Simulation summary

## clean Cu(111), RuO4 adsorbed on a full inhibitor layer of HCOOH (bound by HCOOH → CHO2* + ½ H2; 6.7 per nm²), less one molecule per cell,, lateral cell area: 1.48 nm²
r²SCAN+rVV10 results
shortest distance from the molecule's O to the surface's Cu: 1.89 Å
height of the precursor's Ru above the undisturbed layer's top heavy atom: 0.3 Å
net Bader charge of the adsorbed molecule: -1.14 e